With r2SCAN+U, we obtain for YTi₃O₆ in Ia3̄ a density of 4.57 g/cm³ and an energy above competing phases of 74 meV/atom.
With r2SCAN+U+rVV10, we obtain for CuFeRh₂O₅ in P6̄m2 a density of 6.66 g/cm³ and an energy above competing phases of 44 meV/atom.
With r2SCAN+rVV10, we obtain for BiSc₂F₃ in P2/m a density of 4.82 g/cm³, an energy above competing phases of 132 meV/atom, a cohesive energy of 5.28 eV/atom and a states at Fermi level of 0.12 per eV per atom.
With r2SCAN+rVV10, we obtain for Y₃BiO₆ in Cmc2₁ a density of 6.64 g/cm³, an energy above competing phases of 85 meV/atom and a cohesive energy of 6.47 eV/atom.
With r2SCAN+rVV10, we obtain for FeSnAs in Fmmm a density of 7.84 g/cm³, an energy above competing phases of 242 meV/atom, a cohesive energy of 3.66 eV/atom and a states at Fermi level of 0.22 per eV per atom.
Calculations on double perovskite Ca₂ScOsO₆ with r2SCAN yield a density of 5.73 g/cm³, an energy above competing phases of -36 meV/atom and a cohesive energy of 6.12 eV/atom.
Calculations on NiPdF₄ in P2₁ with r2SCAN+U yield a density of 5.51 g/cm³ and an energy above competing phases of 40 meV/atom.
With r2SCAN+rVV10, we obtain for MnSc₂HfSe₆ in I4₁/amd a density of 5.29 g/cm³, an energy above competing phases of 34 meV/atom and a cohesive energy of 5.08 eV/atom.
Calculations on PtSnO₄(CO₂) in P2₁ with r2SCAN+rVV10 yield a density of 6.39 g/cm³, an energy above competing phases of 44 meV/atom and a cohesive energy of 5.11 eV/atom.
With r2SCAN+U, we obtain for CuCo₃O₄ in I4/mmm a density of 6.60 g/cm³, an energy above competing phases of 75 meV/atom and a states at Fermi level of 0.33 per eV per atom.
Calculations on Cu₂HgO₃ in C2/c with r2SCAN yield a density of 7.20 g/cm³, an energy above competing phases of 67 meV/atom and a cohesive energy of 3.38 eV/atom.
With r2SCAN, we obtain for Co₂NbSi in Pnma a density of 7.92 g/cm³, an energy above competing phases of 129 meV/atom, a cohesive energy of 5.53 eV/atom and a states at Fermi level of 0.73 per eV per atom.
With r2SCAN+U, we obtain for Y₂AgNiO₅ in C2/m a density of 5.49 g/cm³ and an energy above competing phases of 131 meV/atom.
With r2SCAN, we obtain for Ir2O3F in P-1 a density of 11.34 g/cm³, an energy above competing phases of 66 meV/atom, a cohesive energy of 4.93 eV/atom and a states at Fermi level of 0.43 per eV per atom.
Calculations on PtIrBr₇ in P1̄ with r2SCAN+rVV10 yield a density of 6.46 g/cm³, an energy above competing phases of 3 meV/atom and a cohesive energy of 3.02 eV/atom.
With r2SCAN+rVV10, we obtain for Cu₂CSe₃ in P2 a density of 5.86 g/cm³, an energy above competing phases of 112 meV/atom, a cohesive energy of 4.04 eV/atom and a states at Fermi level of 0.43 per eV per atom.
With r2SCAN, we obtain for SrScZrN₃ in P6₃mc a density of 5.46 g/cm³, an energy above competing phases of 53 meV/atom and a cohesive energy of 6.03 eV/atom.
Calculations on CoMoN₂ in P6₃/mmc with r2SCAN yield a density of 7.96 g/cm³, an energy above competing phases of 102 meV/atom and a cohesive energy of 5.24 eV/atom.
Calculations on Ni₇Fe₁₀O₂₄ in P3m1 with r2SCAN yield a density of 5.30 g/cm³, an energy above competing phases of 41 meV/atom, a cohesive energy of 5.04 eV/atom and a states at Fermi level of 0.18 per eV per atom.
With r2SCAN+U, we obtain for Ga₂Cr₂VO₈ in C2/m a density of 4.90 g/cm³.
With r2SCAN+U, we obtain for NiSc₃O₆ in P1̄ a density of 4.29 g/cm³ and an energy above competing phases of 42 meV/atom.
With r2SCAN, we obtain for Pd₂AuGaO₅ in C2/m a density of 8.82 g/cm³, an energy above competing phases of 36 meV/atom, a cohesive energy of 4.05 eV/atom and a states at Fermi level of 0.24 per eV per atom.
Calculations on Pt₂GaSe₅F in Cmc2₁ with r2SCAN+rVV10 yield a density of 7.82 g/cm³, an energy above competing phases of 25 meV/atom, a cohesive energy of 4.13 eV/atom and a states at Fermi level of 0.03 per eV per atom.
With r2SCAN+U, we obtain for HfV₂O₅ in P2₁/c a density of 7.00 g/cm³ and an energy above competing phases of 48 meV/atom.